hybrid DFT (HSE06) run on MoNi2Si2 (P4/mbm), As substitutional on Si, 1 of 12 replaced finished: electronic DOS in a window of about ±0.4 eV centered on the Fermi energy = 0.181 states/eV per atom
DFT (PBEsol) run on Sr2CaLaIr (P4/mmm), Mn substitutional on Ir, 1 of 6 replaced finished: electronic DOS in a window of about ±0.4 eV centered on the Fermi energy = 0.840 states/eV per atom, spin polarization P close to the Fermi level = -5.25 %, net μ_spin per cell = 2.623 μB, largest atomic spin magnetic moment = 3.092 μB
DFT (PBEsol) run on Ti5TaIn4 (P4/mmm), neutral C interstitial, 40-atom simulation cell finished: electronic DOS in a window of about ±0.4 eV centered on the Fermi energy = 0.905 states/eV per atom
hybrid DFT (HSE06) run on Zr5NbC6 (C2/m) finished: electronic DOS in a window of about ±0.4 eV centered on the Fermi energy = 0.145 states/eV per atom
DFT (r2SCAN) run on Rh2Ir5Pt (C222) finished: electronic DOS in a window of about ±0.4 eV centered on the Fermi energy = 1.039 states/eV per atom, shear modulus (VRH average) = 201.6 GPa, isotropic Young's modulus in the Voigt–Reuss–Hill (VRH) scheme = 505.6 GPa, ΔE_mix vs. I4/mmm RhPt3 and I4/mmm RhIr3 = 14.53 meV/atom, isotropic Poisson ratio (VRH) = 0.254, longitudinal acoustic velocity (polycrystalline average) = 5.539 km s⁻¹
hybrid DFT (HSE06) run on Sc2PtPd (Fm-3m), neutral Pd-on-Pt antisite, 32-atom cell finished: electronic DOS in a window of about ±0.4 eV centered on the Fermi energy = 0.481 states/eV per atom
DFT (PBEsol) run on IrRhCoAl3 (P4mm), Pt substitutional on Ir, 1 of 4 replaced finished: electronic DOS in a window of about ±0.4 eV centered on the Fermi energy = 0.367 states/eV per atom, spin polarization P close to the Fermi level = 8.74 %, net μ_spin per cell = 1.349 μB, largest atomic spin magnetic moment = 0.427 μB
BEEF-vdW run on CrCo2Zn2 (I4/mmm) finished: electronic DOS in a window of about ±0.4 eV centered on the Fermi energy = 0.759 states/eV per atom
SCAN+rVV10 run on Ti3Ir2Sn3 (P-62m), Zr substitutional on Ti, 1 of 9 replaced finished: electronic DOS in a window of about ±0.4 eV centered on the Fermi energy = 0.666 states/eV per atom
DFT (r2SCAN) run on Ta2CrRu (Fm-3m), Cu substitutional on Ru, 1 of 8 replaced finished: electronic DOS in a window of about ±0.4 eV centered on the Fermi energy = 0.384 states/eV per atom
DFT (r2SCAN) run on PtAu3 (Pmmm), neutral vacancy on the Au sublattice (next to 10 Au and 2 Pt), 32-atom simulation cell finished: electronic DOS in a window of about ±0.4 eV centered on the Fermi energy = 0.418 states/eV per atom
HISS run on CrCuAl (P4/nmm) finished: electronic DOS in a window of about ±0.4 eV centered on the Fermi energy = 0.247 states/eV per atom
DFT (r2SCAN) run on HfTiVSe6, neutral Se vacancy (next to 1 Hf and 2 Ti) in a sheet, 27-atom cell finished: electronic DOS in a window of about ±0.4 eV centered on the Fermi energy = 0.255 states/eV per atom, spin polarization P close to the Fermi level = 77.72 %, net μ_spin per cell = 5 μB, largest atomic spin magnetic moment = 1.663 μB
OFR2 run on ZrRu3C (Pm-3m), Y substitutional on Zr, 1 of 8 replaced finished: electronic DOS in a window of about ±0.4 eV centered on the Fermi energy = 0.351 states/eV per atom
DFT (PBEsol) run on hafnium disilicide (C2/c), Ca substitutional on Hf, 1 of 10 replaced finished: electronic DOS in a window of about ±0.4 eV centered on the Fermi energy = 0.210 states/eV per atom
DFT (PBEsol) run on Sc3MnS6 (R3) finished: electronic DOS in a window of about ±0.4 eV centered on the Fermi energy = 0.271 states/eV per atom, spin polarization P close to the Fermi level = 80.54 %, largest atomic spin magnetic moment = 3.490 μB